First-principles data

| formula | system | functional | remark | result |
|---|---|---|---|---|
| clean 2×1-reconstructed Si(001) surface | band of the rock of SiH2 bonded to two Ge (one mode per cell) at the reacting site after the step SiH2(g) → SiH2* (at neighbouring atoms of two dimers in one row (bare Ge and bare Ge)), cell covering 2.4 square nanometres | DFT (PBEsol) | the product may have lower forms | harmonic wavenumber 372 cm-1 |
| (101)-oriented alpha-cristobalite SiO2 with 4.9 Q3 Si-OH surface sites per nm² | band of the rock of CH3 bonded to C (mixed with the rock of CH3 bonded to N; the highest in wavenumber of 3 such; 5 modes per cell) at the reacting site after the step O-H* + Hf(NEtMe)4 → O-Hf(NEtMe)3* + HNEtMe, cell covering 1.6 square nanometres | r2SCAN+rVV10 | such values missed their lab check in r2SCAN+rVV10; the product may have lower forms | harmonic wavenumber (intensity-weighted mean) 1075 cm-1 |